Relaxed structures from a DFT study of interstitial H near the interface of Si3N4 on the polar faces of GaN

They can include metastable forms and reference structures, such as a clean host or a free molecule. Learned potentials proposed many of the starting structures, and made any amorphous part.

A periodic cell (Ga75H22N146Si50, net moment 1 μB), relaxed in r2SCAN:
293
Lattice="11.4786 0 0 -0.4415 11.4701 0 -0.2932 -0.2245 23.9293" pbc="T T T"
H 7.241 10.3 0.022
N 10.163 1.228 0.437
N 0.035 6.63 0.536
N 9.182 4.404 0.682
N 1.688 0.432 0.828
N 6.992 1.965 0.784
N 3.838 2.714 0.837
N 0.762 3.566 0.834
N 6.132 4.979 0.762
N 2.169 8.857 0.827
N 10.541 9.635 0.778
N 4.302 11.091 0.782
N 3.059 5.776 0.85
N 8.304 7.356 0.924
N 5.265 8.078 0.89
N 7.418 10.403 1.009
Ga 8.735 2.497 1.257
Ga 10.136 7.841 1.35
Ga 9.235 10.971 1.319
Ga 0.405 1.676 1.36
Ga 5.694 3.169 1.412
Ga 10.949 4.874 1.422
Ga 4.751 6.262 1.416
Ga 1.787 7.029 1.364
Ga 0.843 10.184 1.386
Ga 6.532 0.276 1.452
Ga 3.369 0.902 1.459
Ga 2.584 4.09 1.465
Ga 7.846 5.561 1.462
Ga 3.918 9.337 1.494
Ga 6.998 8.614 1.561
N 0.358 1.742 3.332
N 8.796 2.507 3.266
N 10.968 4.834 3.338
N 1.695 7.091 3.346
N 10.108 7.848 3.308
N 9.222 10.94 3.294
N 6.534 0.2 3.4
N 3.475 0.95 3.404
N 5.655 3.262 3.367
N 2.572 4.005 3.404
N 7.876 5.552 3.379
N 4.816 6.318 3.382
N 3.912 9.366 3.41
N 0.817 10.126 3.357
N 7.003 8.614 3.462
Ga 1.682 0.452 3.989
Ga 10.092 1.24 3.989
Ga 7.015 1.999 3.963
Ga 3.902 2.737 4.028
Ga 0.804 3.511 3.998
Ga 9.212 4.269 3.984
Ga 6.104 5.032 4.021
Ga 3.025 5.809 3.985
Ga -0.049 6.604 4.014
Ga 8.354 7.337 4.017
Ga 2.123 8.863 4.019
Ga 10.533 9.649 3.975
Ga 7.459 10.43 4.007
Ga 5.23 8.085 4.058
Ga 4.345 11.159 4.056
N 7.01 1.992 5.932
N 9.218 4.278 5.935
N 3.025 5.808 5.949
N 10.534 9.65 5.936
N 1.691 0.461 5.96
N 10.096 1.228 5.953
N 3.905 2.747 5.979
N 0.813 3.514 5.954
N 6.118 5.037 5.964
N -0.061 6.585 5.962
N 8.346 7.347 5.958
N 5.23 8.099 5.992
N 2.134 8.878 5.968
N 7.457 10.417 5.959
N 4.345 11.163 5.999
Ga 6.563 0.213 6.596
Ga 3.448 0.97 6.62
Ga 0.383 1.735 6.621
Ga 8.767 2.496 6.584
Ga 5.676 3.247 6.592
Ga 2.579 4.027 6.6
Ga 10.983 4.792 6.589
Ga 7.888 5.556 6.564
Ga 4.786 6.304 6.598
Ga 1.716 7.09 6.592
Ga 10.107 7.88 6.597
Ga 7.008 8.628 6.575
Ga 3.897 9.375 6.61
Ga 0.814 10.155 6.618
Ga 9.22 10.916 6.604
N 8.762 2.503 8.541
N 5.67 3.244 8.548
N 10.997 4.796 8.547
N 7.884 5.571 8.507
N 4.791 6.296 8.549
N 1.723 7.095 8.539
N 7.002 8.631 8.524
N 6.551 0.202 8.561
N 3.45 0.975 8.582
N 0.395 1.734 8.599
N 2.582 4.025 8.563
N 10.114 7.907 8.553
N 3.897 9.363 8.555
N 0.827 10.157 8.595
N 9.22 10.916 8.569
Ga 9.211 4.304 9.124
Ga 6.13 5.025 9.149
Ga -0.047 6.605 9.133
Ga 8.341 7.359 9.117
Ga 5.238 8.089 9.136
Ga 10.093 1.235 9.19
Ga 6.998 1.985 9.187
Ga 3.902 2.758 9.213
Ga 0.838 3.518 9.239
Ga 3.018 5.806 9.196
Ga 2.139 8.865 9.222
Ga 7.449 10.405 9.175
Ga 4.324 11.149 9.167
Ga 1.711 0.452 9.284
Ga 10.554 9.686 9.27
N 8.353 7.379 11.048
N 10.072 1.251 11.135
N 9.204 4.344 11.059
N 6.144 4.996 11.107
N 3.013 5.806 11.149
N -0.048 6.637 11.061
N 5.252 8.055 11.082
N 4.283 11.102 11.115
N 6.999 1.967 11.163
N 3.905 2.767 11.182
N 0.833 3.532 11.245
N 2.156 8.838 11.189
N 7.439 10.402 11.15
N 1.732 0.442 11.295
N 10.569 9.75 11.317
Ga 10.97 4.87 11.643
Ga 6.488 0.159 11.707
Ga 8.779 2.564 11.696
Ga 7.872 5.616 11.689
Ga 4.801 6.26 11.701
Ga 10.113 7.91 11.703
Ga 7.002 8.603 11.68
Ga 3.94 9.292 11.748
Ga 3.512 0.978 11.836
Ga 5.681 3.232 11.778
Ga 1.687 7.056 11.813
Ga 9.139 11.004 11.845
Ga 0.352 1.721 11.86
Ga 2.604 4.059 11.921
Ga 0.938 10.112 12.01
H 0.186 1.546 13.399
N 6.083 -0.052 13.533
H 3.962 1.204 13.505
N 8.95 2.954 13.553
N 10.796 5.204 13.591
N 8.076 5.761 13.645
N 5.014 6.11 13.607
N 10.004 7.818 13.624
N 6.996 8.282 13.591
N 1.411 7.124 13.748
N 5.575 3.166 13.843
N 2.948 4.275 13.801
N 4.076 8.678 13.763
N 8.994 0.018 13.952
H -0.013 4.533 14.003
Si 8.401 7.391 14.039
N 1.584 9.804 13.98
H 6.542 3.383 14.101
Si 9.162 4.563 14.082
H 4.277 9.624 14.127
Si 5.505 7.608 14.194
Si 4.559 4.646 14.344
Si -0.203 6.828 14.259
H 0.435 2.648 14.444
Si 5.463 1.3 14.491
Si 2.401 8.328 14.488
H 9.308 11.008 14.472
Si 6.923 11.218 14.618
Si 8.788 1.728 14.718
N 7.189 1.396 15.244
N 0.544 3.383 15.153
Si 2.172 3.889 15.261
Si 0.895 10.575 15.264
N 1.486 0.785 15.512
H 9.042 8.977 15.48
N 10.661 10.591 15.712
N 3.355 2.711 15.84
N 9.205 4.32 15.75
N 8.583 8.108 15.821
N 4.611 0.414 15.906
N 10.067 1.819 15.919
N 5.748 7.623 15.919
N 6.57 10.199 15.927
N -0.379 6.783 16.02
N 4.705 4.812 16.08
Si 10.609 3.437 16.173
N 2.827 8.02 16.177
Si -0.136 0.781 16.282
Si 2.993 1.152 16.286
H 9.058 5.099 16.378
N 1.952 5.237 16.399
Si 6.996 8.651 16.471
Si 4.397 7.898 16.909
N 1.319 10.024 16.911
Si 5.245 10.873 16.927
H 6.397 2.023 17.034
Si 4.531 3.315 16.967
Si 9.897 7.587 16.966
Si 3.452 5.373 17.2
Si 0.507 5.719 17.163
Si -0.319 10.203 17.345
N 4.272 9.546 17.544
N 11.063 4.196 17.613
Si 2.533 9.145 17.614
N 5.685 2.331 17.705
H 6.8 6.038 17.833
N 2.576 1.341 17.931
N -0.143 0.315 18.015
N 10.346 8.917 17.979
N 9.371 6.439 18.077
N 4.077 6.673 18.101
N 6.853 0.111 18.177
N 3.496 3.981 18.189
N 7.102 8.76 18.164
H 2.051 0.598 18.365
H 8.731 2.119 18.649
N 0.59 6.729 18.587
Si 7.906 5.979 18.802
Si 2.668 2.719 18.935
Si 7.372 10.362 18.899
Si 5.906 1.268 19.149
N 9.63 2.19 19.119
Si 10.053 3.866 19.054
N 8.35 4.418 19.329
N 2.101 8.834 19.341
Si 10.361 0.679 19.435
Si 10.557 6.49 19.385
N 8.981 10.662 19.512
Si 6.497 8.118 19.737
Si 10.111 9.291 19.684
Si 4.278 6.26 19.829
N 4.97 -0.078 19.946
Si 1.599 7.253 19.947
N 1.294 3.016 19.96
N 3.814 2.287 20.115
N 10.918 4.957 20.074
N 5.427 4.889 20.16
N 7.493 6.85 20.25
N 2.561 5.845 20.261
N 9.89 7.753 20.318
N 4.889 7.912 20.274
N 6.637 9.746 20.324
N 6.398 2.463 20.362
Si 7.115 4.023 20.441
N 2.139 0.307 20.507
Si 1.121 4.637 20.616
N -0.029 9.877 20.631
Si 1.72 10.052 20.597
Si 3.773 0.73 20.797
Si 4.893 3.357 20.755
Si 4.774 9.732 20.811
N 10.988 0.927 21.135
Si 1.129 1.588 21.057
H -0.38 10.701 21.139
Si 8.691 7.357 21.483
H 0.17 8.222 21.527
N 0.701 7.351 21.554
N 3.136 9.867 21.681
Si 7.256 10.092 21.927
N 8.359 0.28 22.144
N 7.363 4.293 22.171
N 0.769 4.82 22.317
N 8.204 8.741 22.312
N 4.515 3.63 22.409
N 9.545 6.016 22.36
N 5.525 10.142 22.405
H 7.564 0.817 22.514
N 4.077 0.933 22.47
Si 9.802 1.251 22.514
N 1.676 2.296 22.533
N 10.12 3.027 22.514
H 5.496 6.109 22.555
Si -0.163 6.229 22.658
Si 8.968 4.385 22.842
Si 5.785 4.715 22.948
Si 0.379 3.344 23.046
Si 4.049 10.825 22.97
Si 3.428 2.4 23.05
H 1.936 8.632 23.735
H 10.182 9.398 23.686
H 7.953 7.282 23.844
H 5.009 7.907 23.799

A periodic cell (Ga75H22N146Si50, charge +1), relaxed in r2SCAN:
293
Lattice="11.4786 0 0 -0.4415 11.4701 0 -0.2932 -0.2245 23.9293" pbc="T T T"
H 7.269 10.27 0.01
N 10.203 1.205 0.464
N 0.07 6.592 0.538
N 9.213 4.374 0.692
N 4.345 11.084 0.735
N 1.72 0.404 0.826
N 7.036 1.942 0.771
N 3.9 2.666 0.805
N 0.804 3.531 0.836
N 6.145 4.952 0.756
N 3.09 5.748 0.844
N 2.197 8.832 0.818
N 10.569 9.607 0.775
N 8.33 7.329 0.914
N 5.294 8.059 0.883
N 7.449 10.38 0.997
Ga 8.774 2.474 1.264
Ga 10.163 7.811 1.339
Ga 9.264 10.942 1.32
Ga 6.57 0.255 1.443
Ga 3.403 0.87 1.45
Ga 0.443 1.648 1.374
Ga 5.735 3.138 1.41
Ga 2.629 4.053 1.446
Ga 10.989 4.843 1.419
Ga 4.773 6.247 1.417
Ga 1.818 7.002 1.36
Ga 0.869 10.156 1.38
Ga 7.87 5.538 1.452
Ga 3.947 9.326 1.466
Ga 7.028 8.593 1.553
N 0.379 1.722 3.338
N 8.817 2.488 3.269
N 10.99 4.813 3.334
N 1.715 7.072 3.339
N 10.126 7.829 3.299
N 9.24 10.921 3.293
N 6.554 0.184 3.389
N 3.495 0.931 3.392
N 5.678 3.243 3.359
N 2.597 3.982 3.388
N 7.892 5.534 3.369
N 4.833 6.304 3.377
N 3.93 9.356 3.386
N 0.833 10.108 3.351
N 7.021 8.599 3.453
Ga 1.703 0.432 3.987
Ga 10.111 1.22 3.991
Ga 7.033 1.981 3.963
Ga 3.923 2.717 4.021
Ga 0.827 3.493 3.991
Ga 9.229 4.254 3.977
Ga 6.12 5.017 4.014
Ga 3.042 5.789 3.975
Ga -0.033 6.588 4.007
Ga 8.37 7.321 4.008
Ga 5.245 8.075 4.045
Ga 2.142 8.848 4.007
Ga 10.55 9.629 3.97
Ga 7.475 10.413 4.001
Ga 4.365 11.143 4.047
N 7.016 1.982 5.927
N 0.817 3.504 5.944
N 9.221 4.269 5.926
N 3.028 5.799 5.936
N 8.35 7.339 5.946
N 10.536 9.642 5.928
N 1.696 0.451 5.955
N 10.1 1.218 5.952
N 3.911 2.736 5.969
N 6.122 5.027 5.952
N -0.06 6.578 5.951
N 5.233 8.094 5.978
N 2.138 8.872 5.955
N 7.462 10.41 5.95
N 4.351 11.155 5.988
Ga 6.567 0.204 6.593
Ga 3.453 0.96 6.614
Ga 0.386 1.726 6.618
Ga 8.77 2.489 6.584
Ga 5.681 3.24 6.585
Ga 2.583 4.018 6.587
Ga 10.985 4.784 6.58
Ga 7.891 5.55 6.555
Ga 4.79 6.298 6.585
Ga 1.716 7.083 6.579
Ga 10.108 7.873 6.592
Ga 7.011 8.621 6.565
Ga 3.9 9.368 6.601
Ga 0.815 10.145 6.612
Ga 9.223 10.906 6.604
N 8.753 2.501 8.537
N 5.665 3.242 8.536
N 2.569 4.023 8.544
N 10.983 4.795 8.532
N 7.877 5.574 8.49
N 4.785 6.299 8.532
N 1.707 7.097 8.52
N 10.101 7.91 8.542
N 6.994 8.634 8.508
N 3.885 9.365 8.541
N 6.543 0.199 8.553
N 3.441 0.971 8.571
N 0.382 1.729 8.594
N 0.811 10.155 8.587
N 9.21 10.914 8.565
Ga 9.195 4.308 9.123
Ga 6.126 5.027 9.14
Ga -0.064 6.606 9.125
Ga 8.327 7.362 9.115
Ga 5.231 8.095 9.123
Ga 10.077 1.232 9.194
Ga 6.986 1.982 9.187
Ga 3.892 2.76 9.195
Ga 0.821 3.52 9.225
Ga 3.005 5.81 9.17
Ga 2.127 8.865 9.211
Ga 7.438 10.403 9.178
Ga 4.317 11.147 9.164
Ga 1.701 0.448 9.275
Ga 10.539 9.684 9.275
N 9.171 4.356 11.049
N -0.083 6.646 11.044
N 8.325 7.397 11.034
N 10.042 1.253 11.14
N 6.127 5.008 11.089
N 2.988 5.82 11.111
N 5.235 8.079 11.061
N 7.415 10.409 11.148
N 4.267 11.109 11.108
N 6.971 1.968 11.159
N 3.878 2.777 11.155
N 0.799 3.538 11.22
N 2.127 8.847 11.171
N 1.711 0.443 11.278
N 10.539 9.757 11.313
Ga 10.934 4.882 11.641
Ga 6.469 0.159 11.728
Ga 8.751 2.58 11.697
Ga 7.849 5.647 11.716
Ga 4.779 6.284 11.656
Ga 10.073 7.911 11.727
Ga 6.984 8.61 11.702
Ga 3.911 9.297 11.74
Ga 3.49 0.987 11.806
Ga 0.33 1.727 11.846
Ga 5.655 3.247 11.756
Ga 1.653 7.059 11.79
Ga 2.569 4.073 11.876
Ga 9.104 11.007 11.858
Ga 0.908 10.112 12.007
H 3.9 1.207 13.447
H 0.177 1.531 13.381
N 4.98 6.163 13.547
N 6.044 -0.046 13.552
N 8.894 2.974 13.551
N 10.748 5.216 13.573
N 8.044 5.821 13.642
N 9.974 7.846 13.628
N 6.961 8.347 13.608
N 2.882 4.323 13.747
N 1.364 7.124 13.708
N 4.018 8.706 13.739
N 5.514 3.19 13.821
N 8.92 0.003 13.988
H -0.067 4.545 13.99
N 1.52 9.813 13.964
H 6.481 3.415 14.082
Si 9.103 4.601 14.077
H 4.205 9.65 14.111
Si -0.251 6.845 14.249
Si 8.377 7.468 14.162
Si 5.47 7.654 14.175
Si 4.489 4.715 14.266
H 0.381 2.662 14.41
Si 5.424 1.316 14.471
Si 2.34 8.323 14.457
H 9.227 10.979 14.517
Si 8.743 1.73 14.702
Si 6.846 11.211 14.699
N 0.496 3.391 15.121
Si 2.114 3.922 15.211
N 7.136 1.428 15.253
Si 0.832 10.581 15.257
N 1.428 0.8 15.486
N 9.168 4.348 15.744
N 10.608 10.623 15.711
N 3.318 2.751 15.767
N 4.515 0.457 15.855
N 10.016 1.83 15.904
N 5.676 7.692 15.892
N 8.45 7.948 15.87
N 4.616 4.918 15.982
N -0.413 6.792 16.005
N 2.732 7.955 16.139
N 6.439 10.295 16.093
Si 2.932 1.197 16.211
Si 10.558 3.444 16.15
Si -0.187 0.796 16.273
H 9.032 5.136 16.362
N 1.898 5.21 16.398
Si 6.992 8.664 16.458
H 6.573 2.208 16.747
Si 4.548 3.409 16.789
Si 9.804 7.621 16.903
Si 4.318 7.883 16.854
N 1.254 10.011 16.897
Si 4.955 10.862 16.977
Si 0.457 5.726 17.139
Si 3.397 5.391 17.17
Si -0.39 10.205 17.325
N 5.896 2.618 17.43
N 4.123 9.477 17.507
N 11.048 4.147 17.606
Si 2.42 9.063 17.586
H 6.856 6.024 17.825
N 2.56 1.336 17.869
H 8.08 -0.035 18
N -0.169 0.33 18.017
N 10.33 8.911 18
N 3.574 3.966 18.126
N 9.448 6.433 18.074
N 4.042 6.671 18.08
N 7.152 8.754 18.163
H 1.977 0.619 18.272
N 5.674 0.124 18.648
N 0.635 6.707 18.574
Si 7.988 5.992 18.766
Si 5.776 1.83 18.932
Si 2.768 2.686 18.86
Si 7.653 10.288 18.909
Si 10.086 3.826 19.057
N 9.66 2.154 19.232
N 2.099 8.783 19.342
N 8.429 4.455 19.37
Si 10.614 6.442 19.373
Si 10.434 0.635 19.5
H 8.731 2.156 19.65
Si 6.584 8.119 19.707
Si 10.264 9.23 19.745
N 9.168 10.57 19.729
N 4.163 2.133 19.824
Si 4.298 6.266 19.791
N 4.458 10.996 19.761
Si 1.622 7.212 19.949
N 1.548 2.989 20.032
N 11.022 4.901 20.058
N 5.448 4.923 20.158
N 7.556 6.831 20.24
N 4.971 7.875 20.25
N 6.515 2.595 20.286
N 2.614 5.82 20.257
N 6.75 9.761 20.291
N 9.99 7.694 20.35
N 2.238 0.297 20.455
Si 7.158 4.19 20.46
Si 1.221 4.612 20.621
Si 1.808 10.023 20.578
Si 3.905 0.587 20.675
Si 4.965 3.372 20.739
N 0.1 9.82 20.729
Si 4.836 9.581 20.815
Si 1.235 1.542 21.079
N 11.102 0.894 21.195
H -0.277 10.637 21.227
Si 8.761 7.321 21.483
N 0.785 7.298 21.591
H 0.285 8.188 21.588
N 3.219 9.858 21.662
Si 7.35 10.064 21.902
N 8.435 0.259 22.163
N 7.38 4.334 22.196
N 4.212 0.919 22.339
N 0.841 4.768 22.321
N 8.255 8.69 22.323
N 4.519 3.599 22.358
N 9.603 5.965 22.358
N 5.605 10.081 22.379
Si 9.878 1.221 22.543
N 10.162 2.995 22.53
H 7.658 0.764 22.61
N 1.749 2.234 22.564
H 5.45 6.091 22.556
Si -0.104 6.176 22.655
Si 9.008 4.361 22.855
Si 4.142 10.807 22.925
Si 3.486 2.333 23.023
Si 0.435 3.3 23.048
Si 5.789 4.712 22.95
H 1.948 8.601 23.725
H 10.203 9.369 23.683
H 7.979 7.273 23.834
H 5.047 7.88 23.793

A periodic cell (Ga75H22N146Si50, charge -1), relaxed in r2SCAN:
293
Lattice="11.4786 0 0 -0.4415 11.4701 0 -0.2932 -0.2245 23.9293" pbc="T T T"
N 10.176 1.241 0.458
N 0.042 6.629 0.545
N 9.194 4.405 0.688
N 1.701 0.435 0.842
N 7.012 1.969 0.8
N 3.859 2.717 0.837
N 0.778 3.569 0.841
N 6.147 4.982 0.758
N 2.179 8.857 0.818
N 10.55 9.637 0.771
N 4.332 11.086 0.756
N 3.07 5.777 0.867
N 8.316 7.358 0.916
N 5.278 8.079 0.876
N 7.437 10.403 0.98
Ga 8.758 2.502 1.247
Ga 10.145 7.841 1.334
Ga 9.244 10.977 1.302
Ga 6.549 0.266 1.421
Ga 3.398 0.897 1.429
Ga 0.418 1.683 1.356
Ga 5.708 3.174 1.398
Ga 10.961 4.877 1.413
Ga 4.768 6.263 1.398
Ga 1.794 7.03 1.352
Ga 0.853 10.183 1.369
Ga 2.598 4.083 1.457
Ga 7.858 5.564 1.45
Ga 7.012 8.623 1.536
Ga 3.932 9.341 1.468
N 0.366 1.742 3.336
N 8.807 2.506 3.269
N 10.976 4.833 3.337
N 1.7 7.09 3.343
N 10.113 7.848 3.302
N 0.822 10.122 3.349
N 9.229 10.938 3.289
N 6.545 0.194 3.384
N 3.486 0.946 3.389
N 5.664 3.261 3.363
N 2.579 4.002 3.403
N 7.883 5.552 3.374
N 4.825 6.318 3.374
N 7.01 8.615 3.446
N 3.918 9.364 3.393
Ga 7.022 1.994 3.945
Ga 1.694 0.45 3.972
Ga 10.1 1.236 3.983
Ga 3.91 2.732 4.015
Ga 0.811 3.51 3.991
Ga 9.218 4.269 3.975
Ga 6.11 5.031 4.01
Ga 3.033 5.808 3.97
Ga -0.045 6.604 4.006
Ga 8.358 7.338 4.004
Ga 5.238 8.085 4.041
Ga 2.131 8.863 4.006
Ga 10.538 9.648 3.964
Ga 7.465 10.428 3.993
Ga 4.356 11.157 4.038
N 1.691 0.456 5.949
N 10.096 1.222 5.949
N 7.011 1.986 5.921
N 0.812 3.51 5.948
N 9.218 4.275 5.928
N 3.025 5.805 5.938
N 8.346 7.345 5.948
N 10.531 9.647 5.926
N 7.458 10.414 5.948
N 3.905 2.742 5.968
N 6.118 5.032 5.953
N -0.064 6.583 5.955
N 5.23 8.096 5.978
N 2.133 8.875 5.957
N 4.347 11.159 5.985
Ga 6.563 0.208 6.59
Ga 3.449 0.964 6.61
Ga 0.383 1.73 6.616
Ga 8.766 2.491 6.578
Ga 5.676 3.242 6.582
Ga 2.58 4.023 6.59
Ga 10.982 4.788 6.585
Ga 7.887 5.553 6.556
Ga 4.786 6.3 6.59
Ga 1.715 7.086 6.584
Ga 10.105 7.878 6.594
Ga 7.006 8.625 6.568
Ga 3.897 9.371 6.6
Ga 0.811 10.15 6.61
Ga 9.218 10.91 6.603
N 8.758 2.495 8.531
N 5.665 3.236 8.532
N 2.574 4.017 8.549
N 10.99 4.789 8.536
N 7.879 5.564 8.492
N 4.786 6.287 8.536
N 1.715 7.089 8.526
N 10.107 7.904 8.543
N 6.994 8.627 8.511
N 3.888 9.356 8.539
N 6.546 0.194 8.551
N 3.442 0.966 8.565
N 0.385 1.726 8.589
N 0.813 10.145 8.581
N 9.212 10.907 8.564
Ga 9.203 4.299 9.127
Ga -0.056 6.599 9.134
Ga 8.332 7.353 9.115
Ga 5.23 8.082 9.133
Ga 10.082 1.225 9.195
Ga 6.99 1.979 9.183
Ga 3.895 2.749 9.21
Ga 0.83 3.512 9.237
Ga 6.127 5.015 9.15
Ga 3.009 5.799 9.191
Ga 2.131 8.859 9.22
Ga 7.44 10.397 9.186
Ga 4.314 11.14 9.168
Ga 1.703 0.439 9.275
Ga 10.543 9.679 9.283
N 9.193 4.336 11.049
N 8.339 7.373 11.027
N 10.053 1.237 11.134
N 6.987 1.964 11.147
N 6.136 4.982 11.099
N 2.995 5.799 11.133
N -0.065 6.631 11.051
N 5.236 8.046 11.066
N 4.268 11.093 11.1
N 1.704 0.421 11.249
N 3.889 2.755 11.162
N 0.819 3.523 11.231
N 2.138 8.832 11.175
N 7.42 10.393 11.152
N 10.545 9.74 11.314
Ga 6.465 0.16 11.71
Ga 8.767 2.561 11.704
Ga 10.954 4.865 11.657
Ga 7.865 5.62 11.717
Ga 4.788 6.248 11.694
Ga 10.086 7.893 11.729
Ga 6.99 8.582 11.698
Ga 0.344 1.705 11.849
Ga 5.658 3.215 11.775
Ga 1.668 7.049 11.816
Ga 3.925 9.283 11.752
Ga 3.474 0.96 11.858
Ga 2.594 4.049 11.92
Ga 9.115 10.995 11.88
Ga 0.921 10.101 12.019
H 3.684 1.105 13.429
H 0.21 1.507 13.384
N 6.084 0.017 13.533
N 8.939 2.937 13.556
N 10.785 5.195 13.585
N 8.076 5.766 13.629
N 4.996 6.092 13.582
N 9.989 7.812 13.62
N 6.972 8.261 13.578
N 1.389 7.124 13.733
N 4.045 8.679 13.732
N 2.929 4.273 13.79
N 9.007 -0.028 13.941
N 5.56 3.13 13.862
H -0.026 4.527 14.009
N 1.545 9.812 13.965
H 6.53 3.383 14.088
Si 9.143 4.563 14.086
Si 8.394 7.414 14.149
H 4.258 9.608 14.131
Si 5.479 7.598 14.185
Si -0.229 6.834 14.272
Si 4.534 4.647 14.35
H 0.435 2.641 14.463
Si 2.37 8.332 14.485
H 9.298 10.943 14.502
Si 5.589 1.328 14.588
Si 6.927 11.157 14.619
Si 8.823 1.696 14.722
N 0.532 3.396 15.146
N 7.243 1.36 15.28
Si 2.154 3.904 15.264
Si 0.872 10.587 15.271
N 1.49 0.796 15.522
N 10.65 10.624 15.696
N 3.339 2.737 15.841
N 9.198 4.323 15.751
N 8.465 7.863 15.845
N 4.623 0.46 15.887
N 10.083 1.826 15.918
N 5.673 7.607 15.886
N 6.473 10.121 15.861
N -0.401 6.792 16.02
N 4.682 4.83 16.076
Si 10.603 3.448 16.181
N 2.791 8.025 16.162
Si -0.132 0.782 16.314
Si 2.998 1.174 16.278
H 9.038 5.111 16.366
N 1.935 5.251 16.39
Si 7.011 8.566 16.421
Si 9.79 7.595 16.918
Si 4.37 7.92 16.896
N 1.268 10.008 16.903
Si 5.243 10.858 16.916
Si 4.515 3.34 16.973
H 6.402 2.063 17.059
Si 3.429 5.394 17.202
Si 0.487 5.745 17.157
Si -0.39 10.179 17.323
H 8.394 10.593 17.388
N 4.219 9.565 17.522
N 11.068 4.191 17.621
Si 2.496 9.15 17.606
N 5.676 2.376 17.709
H 6.82 5.975 17.831
N 2.587 1.349 17.932
N -0.154 0.296 18.033
N 10.321 8.89 17.996
N 6.778 0.109 18.129
N 9.399 6.421 18.089
N 4.054 6.694 18.099
N 7.048 8.674 18.112
N 3.476 3.999 18.192
H 2.05 0.603 18.349
N 0.616 6.726 18.594
Si 7.549 10.362 18.616
H 8.762 2.1 18.713
Si 7.926 5.98 18.797
Si 2.661 2.728 18.94
Si 5.913 1.246 19.121
Si 10.073 3.859 19.075
N 9.665 2.175 19.176
N 8.372 4.413 19.346
N 2.104 8.838 19.344
Si 10.57 6.501 19.373
Si 10.383 0.64 19.486
Si 6.527 8.159 19.688
Si 10.149 9.294 19.72
N 9.042 10.636 19.701
Si 4.299 6.296 19.827
N 4.968 -0.051 19.945
Si 1.615 7.256 19.949
N 1.286 3.02 19.97
N 3.785 2.319 20.145
N 10.937 4.969 20.085
N 5.441 4.904 20.165
N 7.507 6.868 20.238
N 6.688 9.804 20.208
N 6.391 2.464 20.344
N 2.583 5.854 20.279
N 9.931 7.747 20.342
N 4.92 7.936 20.265
Si 7.126 4.015 20.429
N 2.157 0.313 20.518
Si 1.135 4.65 20.615
Si 1.758 10.053 20.61
Si 4.9 3.371 20.741
N 0.026 9.852 20.691
Si 3.783 0.752 20.799
Si 4.846 9.768 20.752
Si 1.155 1.594 21.071
N 11.03 0.934 21.185
H -0.336 10.667 21.2
Si 8.694 7.372 21.461
H 0.211 8.233 21.548
N 0.731 7.354 21.583
N 3.183 9.873 21.674
Si 7.319 10.123 21.803
N 8.393 0.31 22.157
N 7.379 4.281 22.172
N 0.788 4.828 22.328
N 8.212 8.754 22.302
N 4.539 3.64 22.412
N 9.551 6.022 22.374
N 5.59 10.176 22.354
N 4.101 0.941 22.475
Si 9.828 1.265 22.501
N 1.703 2.308 22.549
N 10.142 3.038 22.534
H 7.601 0.803 22.584
H 5.528 6.122 22.563
Si -0.157 6.233 22.642
Si 8.984 4.394 22.834
Si 5.809 4.72 22.931
Si 4.103 10.822 22.923
Si 3.454 2.409 23.04
Si 0.4 3.352 23.045
H 1.943 8.629 23.724
H 10.176 9.394 23.678
H 7.97 7.29 23.834
H 5.026 7.908 23.785
H 7.005 10.067 23.913
